{"compound": "BiCrF6", "space_group": "#148", "method": "WC", "remark": "doubtful: it relaxed to a cell whose proportions differ from the given one's by over 8%", "cell volume per atom [Å³ per atom]": 14.3}
{"compound": "Co2BO3F", "space_group": "#167", "method": "DFT-PBEsol", "remark": "not the ground state", "incompressibility [GPa]": 83}
{"compound": "RhCo3", "space_group": "#187", "system": "+1% [0001] uniaxial strain, lateral dimensions fixed", "method": "DFT-PBEsol", "total magnetic moment per atom [Bohr magnetons per atom]": 1.39}
{"compound": "C4SeS5", "space_group": "#7", "system": "pressurized to 2 GPa", "method": "SOGGA11-X", "calculated band gap [eV]": 3.14}
{"compound": "VPt3", "space_group": "#194", "system": "non-spin-polarized", "method": "WC", "remark": "doubtful: it includes the strain energy of another functional's geometry", "energy relative to the solution obtained from ferromagnetic initial spins [meV per V atom]": 14.19}
{"compound": "Co2NiAl", "space_group": "P4/mmm", "method": "hybrid DFT (HSE06)", "remark": "doubtful: it relaxed to a cell whose proportions differ from the given one's by over 8%", "total magnetic moment per atom [Bohr magnetons per atom]": 0.84}
{"compound": "Sr2Mo2CP2", "space_group": "#12", "system": "under biaxial strain of +1% in the (100) plane", "method": "DFT (r2SCAN)", "cell volume per atom [Å³ per atom]": 20.4}
{"compound": "LaAgSeSO8", "space_group": "P3m1", "method": "G0W0+BSE", "remark": "doubtful", "binding energy of the first direct exciton [eV]": 1.268, "first bright exciton energy EX [eV]": 4.699, "n(589 nm) with excitonic effects": 1.687}
{"compound": "β-moly disilicide", "space_group": "#180", "system": "under biaxial strain of -0.8% in the (10-10) plane", "method": "hybrid DFT (HSE06)", "calculated minimum vertical band gap [eV]": 1.082, "ΔE vs. the undeformed cell [meV atom⁻¹]": 3.049, "mean in-plane normal stress in the tension-positive convention [GPa]": -4.536}
{"compound": "Fe2Mn3Pt", "space_group": "#164", "system": "under biaxial strain of -3.6% in the (0001) plane", "method": "DFT (LDA)", "density of states within about 0.2 eV of the Fermi energy [states/eV per atom]": 1.181, "spin polarization P close to the Fermi level [%]": 51.51, "largest on-site spin moment [μ_B]": 2.386}
{"compound": "Co3Ru2", "space_group": "P4/mmm", "method": "MACE-MPA-0 (machine-learned potential)", "wavenumber of the lowest-lying optical phonon at the Brillouin zone centre (negative if imaginary) [cm-1]": 67.23}
{"compound": "C10H8I2N2Pt", "space_group": "#15", "system": "pressurized to 1.5 GPa", "method": "r2SCAN+D3(BJ)", "remark": "doubtful", "harmonic mean of the directional hole effective masses [m_e]": 2.319}